{"formula": "MnCoB (0 1 0) surface", "sg": "Fmmm, no. 69", "xc": "DFT (r2SCAN)", "surface energy γ [J m-2]": 2.56}
{"formula": "HfTiW4 (1 1 0) surface", "sg": "F-43m, no. 216", "xc": "DFT (r2SCAN)", "surface energy γ [J m-2]": 3.24}
{"formula": "GaBi2Te (1 1 0) surface", "sg": "P4/mmm, no. 123", "xc": "r2SCAN+rVV10", "surface energy γ [J m-2]": 0.35}
{"formula": "Cd3BeTe4", "sg": "I-42m", "case": "(001) surface", "xc": "DFT (r2SCAN)", "surface energy γ [J m-2]": 0.39}
{"formula": "TiNb4Mo3", "sg": "P4/mmm", "case": "(001) surface", "xc": "DFT (r2SCAN)", "surface energy γ [J m-2]": 2.46}
{"formula": "AgZn2GaO4 (1 1 2) surface", "sg": "I-42m, no. 121", "xc": "DFT (r2SCAN)", "surface energy γ [J m-2]": 1.14}
{"formula": "VB3 (0 0 1) surface", "sg": "C2/m, no. 12", "xc": "DFT (r2SCAN)", "surface energy γ [J m-2]": 2.87}
{"formula": "Mo5Mn (1 0 2) surface", "sg": "P4/mmm, no. 123", "xc": "DFT (r2SCAN)", "surface energy γ [J m-2]": 2.98}
{"formula": "CeHf7O16", "sg": "P1", "case": "(011) surface", "xc": "r2SCAN+rVV10", "surface energy γ [J m-2]": 1.55}
{"formula": "Cs2AgBiCl6 double perovskite", "sg": "Fm-3m", "case": "(111) surface", "xc": "r2SCAN+rVV10", "surface energy γ [J m-2]": 0.28}
{"formula": "Y3As2S (1 0 3) surface", "sg": "Immm, no. 71", "xc": "r2SCAN+rVV10", "surface energy γ [J m-2]": 0.88}
{"formula": "GdV6Sn6 (20-21) surface", "sg": "P6/mmm, no. 191", "xc": "DFT (r2SCAN)", "surface energy γ [J m-2]": 1.42}
{"formula": "K3SiF7 (2 1 0) surface", "sg": "P4/mbm, no. 127", "xc": "r2SCAN+rVV10", "surface energy γ [J m-2]": 0.41}
{"formula": "GdY3V4O16 (0 2 1) surface", "sg": "C222, no. 21", "xc": "r2SCAN+U", "surface energy γ [J m-2]": 0.80}
{"formula": "Bi3ScS6 (0 0 1) surface", "sg": "P21/m, no. 11", "xc": "r2SCAN+rVV10", "surface energy γ [J m-2]": 0.49}
{"formula": "Ta4BeAl", "sg": "P4/mcc", "case": "(110) surface", "xc": "DFT (r2SCAN)", "surface energy γ [J m-2]": 2.99}
{"formula": "Ba3SiO5 (tribarium silicate)", "sg": "I4/mcm, no. 140", "case": "(1 1 2) face", "xc": "DFT (r2SCAN)", "surface energy γ [J m-2]": 0.78}
{"formula": "LiRhSnO4 (0 1 0) surface", "sg": "Imma, no. 74", "xc": "DFT (r2SCAN)", "surface energy γ [J m-2]": 1.28}
{"formula": "Hg2InBi5 (1 1 -1) surface", "sg": "Cm, no. 8", "xc": "r2SCAN+rVV10", "remark": "perhaps lowered by a distortion", "surface energy γ [J m-2]": 0.43}
{"formula": "Sn2Te5 (0 0 1) surface", "sg": "C2/m, no. 12", "xc": "DFT (r2SCAN)", "surface energy γ [J m-2]": 0.14}
{"formula": "Ca3Zr2O7", "sg": "Cmc21", "case": "(010) surface", "xc": "DFT (r2SCAN)", "surface energy γ [J m-2]": 1.20}
{"formula": "CaTa4O11 (11-22) surface", "sg": "P6322, no. 182", "xc": "r2SCAN+rVV10", "surface energy γ [J m-2]": 1.48}
{"formula": "ScHf3 (21-31) surface", "sg": "P63/mmc, no. 194", "xc": "DFT (r2SCAN)", "surface energy γ [J m-2]": 2.00}
{"formula": "KAlSb4 (1 0 1) surface", "sg": "Pnma, no. 62", "xc": "DFT (r2SCAN)", "remark": "perhaps lowered by a distortion", "surface energy γ [J m-2]": 0.45}